Task: estimate the r²SCAN result for Ba2Ir3O8 [C2/m].
Answer: B_0 121 GPa

Q: What does r²SCAN give for B4NbV [P6/mmm]?
A: The formation energy per atom is -0.75 eV atom⁻¹.

Task: estimate the the RPA on the bulk modulus (on r²SCAN's orbitals) result for Bi2O9Si3 [P6_3/m].
Answer: bulk modulus in the random-phase approximation 60.3 GPa

Task: estimate the r²SCAN result for B4Ca2CoRu3 [C2].
Answer: total magnetic moment per atom 0.00 μB/atom

Task: estimate the r²SCAN result for half-Heusler MnPtSn [F-43m].
Answer: B_0 115 GPa

Q: What does r²SCAN give for the (20-1) surface of In4Li2Nd3 [C2/m]?
A: The E_surf is 0.88 J m⁻².

Task: estimate the HSE result for LiBaH3 [Pm-3m].
Answer: calculated bandgap 3.26 eV

Task: estimate the HSE result for Ga2O7Si2 [P2_1/c].
Answer: calculated bandgap 5.81 eV

Q: What does r²SCAN give for AsCuGa2Te2 [I-4m2]?
A: The formation energy per atom is -0.36 eV atom⁻¹.

When Li2O (Fm-3m) is measured, the cohesive energy is 4.01 eV per atom (heats of formation).
Task: estimate the diffusion Monte Carlo on cohesion (with LDA's fixed nodes) result for Li2O [Fm-3m].
Answer: cohesive energy E_coh from diffusion quantum Monte Carlo 4.03 eV atom⁻¹

Task: estimate the r²SCAN+rVV10 result for Br3MgRb [P6_3/mmc].
Answer: mass density 3.82 g cm⁻³, signed distance to the hull of all other phases (positive above) -16 meV/atom and cohesive energy per atom 3.27 eV atom⁻¹

Q: What does r²SCAN give for YCo3Ni2 [P6/mmm]?
A: The calculated bandgap is 0.00 eV.

Q: What does r²SCAN give for keutschite (AgAsCu2S4)?
A: The shear elastic modulus is 25 GPa and the E is 67 GPa.

Task: estimate the r²SCAN result for PSc3 [Cmcm] (NSP calculation).
Answer: formation energy per atom -0.89 eV atom⁻¹

In experiments on Mn3P (I-4), the density is 6.753 g/cm³ (X-ray).
Q: What does r²SCAN give for Mn3P [I-4]?
A: The mass density is 6.20 g cm⁻³, the signed distance to the hull of all other phases (positive above) is 24 meV/atom, the cohesive energy per atom is 3.66 eV atom⁻¹ and the DOS at E_F is 0.60 per eV per atom.

Q: What does r²SCAN give for Ti2Be17 [R-3m]?
A: The shear elastic modulus is 157 GPa and the E is 337 GPa.

Task: estimate the r²SCAN+rVV10 result for the (110) surface of HgMgP4Sn2 [I-4].
Answer: E_surf 0.82 J m⁻²

Q: What does r²SCAN+rVV10 give for AgIn3Sb2Te2 [P-4m2]?
A: The formation energy per atom is -0.26 eV atom⁻¹.

Task: estimate the r²SCAN+rVV10 result for Rb2SnCl6 [Fm-3m].
Answer: B_0 18 GPa

Q: What does r²SCAN+rVV10 give for the (001) surface of Ca2Sb [I4/mmm]?
A: The E_surf is 0.62 J m⁻².

Q: What does r²SCAN give for double perovskite Ca2O6SbSc?
A: The formation energy per atom is -2.97 eV atom⁻¹.

Q: What does r²SCAN+rVV10 give for Al10MgO16 [R3m]?
A: The shear elastic modulus is 113 GPa and the E is 288 GPa.

Q: What does r²SCAN+rVV10 give for Bi10Se3 [R-3m]?
A: The formation energy per atom is -0.16 eV atom⁻¹.

Q: What does r²SCAN give for the (201) surface of As2Ni4Zr [P4_2/mnm]?
A: The electron work function is 4.46 eV.

Task: estimate the r²SCAN result for GeN4SiZn2 [P2_1].
Answer: ε_elec from r2SCAN 5.13

Q: What does derived from the filling of voids (a learned potential's choice of filling) give for eta2-AlCu [C2/m]?
A: The Li intercalation capacity is 115 mAh/g.

Task: estimate the r²SCAN+U result for YCoW2O8 [P2].
Answer: mass density 7.48 g cm⁻³ and signed distance to the hull of all other phases (positive above) 38 meV/atom

Task: estimate the G0W0@HSE06 result for Na2Sn2O3 [I213].
Answer: lowest direct QP gap from one-shot GW starting from HSE06 1.25 eV and difference between the lowest direct and fundamental band gaps (E_dir − E_g) from G₀W₀ on top of HSE06 0.12 eV

Q: What does r²SCAN+U give for InO2V [C2/m]?
A: The mass density is 6.32 g cm⁻³, the signed distance to the hull of all other phases (positive above) is 47 meV/atom and the DOS at E_F is 0.05 per eV per atom.

Task: estimate the r²SCAN+U result for Cu11O26V6 [P-1].
Answer: shear elastic modulus 44 GPa and E 113 GPa

Q: What does the RPA on the spins' coupling (on r²SCAN+U's orbitals) give for FeLiMnO4 [Imma]?
A: The RPA energy gain of ferromagnetic over antiparallel alignment is -35 meV per magnetic atom.

Q: What does r²SCAN give for the (20-1) surface of IrNbO6Sr2 [C2/m]?
A: The E_surf is 1.64 J m⁻².